Formula	System	Functional	Remark	Core-level C 1s binding energy (from the vacuum level of the adsorbate-free surface, calibrated to one measured line) [eV]
SiO$_{2}$ (amorphous, Si-CH$_{3}$ coverage 4.1 nm⁻²)	C atom (in C11H20O2; bonded to 2 C and O) of reacted 2,2,6,6-tetramethyl-3,5-heptanedione (enol) (turned into C12H23O2 (with CH3 from the slab, on Si)), areal coverage of 0.34 per square nanometer	HSE06 ΔSCF on r²SCAN+rVV10 geometries	its lab check passed, but had no case like this; one small patch, and a learned potential made the glass; other products may be lower	290.65